With optB88-vdW//rev-vdW-DF2, we obtain for MoO₂Br₂ adsorbed on Mo(110) already carrying 3.6 C₂H₅ adsorbates per square nanometre (1.12 nm² cell) (remark: the same calculation in rev-vdW-DF2 missed its lab check on clean surfaces; the layer rearranges into a higher form than its reference, and a lower one may exist) an adsorbate binding energy (negative = attractive) of -4.70 eV.

Calculations on SiCl₄ at the mono-H-terminated Si(111) surface, one H per topmost Si (coverage 0.87 per nm², intact) with CCSD(T)-corrected RPA+rSE//r2SCAN+rVV10 (remark: not checked against measurements) yield an electronic adsorption energy ΔE_ads, exothermic negative of -0.28 eV.

Calculations on BHCl₂ on the (111) surface of iridium with optB88-vdW//rev-vdW-DF2 (remark: the same calculation in rev-vdW-DF2 missed its lab check; some starts fell apart, so it may be short-lived) yield an adsorbate binding energy (negative = attractive) of -1.25 eV and a ΔEf (vs. HCl(g), BH₃(g), H₂(g)) of -3.04 eV.

With RPBE-D3//r2SCAN+rVV10, we obtain for HCOOH precursor or reactant on an unpassivated α-Al₂O₃(0001) surface (coverage 0.73 per nm², intact) (remark: at best metastable, as a reacted form is lower in r2SCAN+rVV10) an electronic adsorption energy ΔE_ads, exothermic negative of -1.24 eV.